Calculated properties

Zn2Au3Ca2 in C2/m; r²SCAN; optical dielectric constant (real part, 633 nm): -14; optical dielectric constant (imaginary part, 633 nm): 14
Be2Ag2F7 in C2/m; r²SCAN; largest on-site spin moment (sphere-integrated): 0.33 Bohr magnetons
PtSr2TeO6 in C2/m; HSE; computed minimum direct band gap: 3.32 eV; bandgap calculated with spin–orbit coupling (SOC): 3.15 eV; computed direct band gap with SOC: 3.30 eV
GdNaP2S6 in P-1; HSE; computed minimum direct band gap: 3.51 eV
Al4Pt2Ca in Pnma; r²SCAN; ε″ (interband, 3 eV): 7.6; ε″ (interband, 5 eV): 7.2
CaZn2Si2O7·H2O in Aea2; r²SCAN; silicon electric field gradient (V_zz): 2.50 ×10²¹ V/m²; silicon electric field gradient (EFG) asymmetry parameter: 0.17
Al3Rh2Ba in Cmcm; r²SCAN; mean atoms-in-molecules (AIM) basin volume for Ba: 26.2 Å³; mean atoms-in-molecules (AIM) basin volume for Rh: 29.0 Å³; mean atoms-in-molecules (AIM) basin volume for Al: 11.2 Å³
CrCaF4 in I4/mcm; r2SCAN+U; ab-plane hole mass: 36 m_e; hole effective mass along the c axis: 18 m_e
Pd3Mg2P2 in C2/m; r²SCAN; C44: 29.3 GPa; C55: 42.2 GPa; C66: 39.8 GPa; C15: -3.1 GPa; C25: 4.0 GPa; C35: 33.7 GPa
MgRbAsCl6 in P312; r2SCAN+rVV10; volume: 29.1 Å^3/atom
La2Co in R-3m; r²SCAN; reflectance (λ = 450 nm): 56 %; reflectance (λ = 550 nm): 57 %; reflectance (λ = 633 nm): 55 %; reflectance (λ = 650 nm): 55 %
InPd5Mg4 in P4/mmm; r²SCAN; lightness in the CIE L*a*b* color space: 82; redness (a*): 2; b*: 13; chroma C*: 13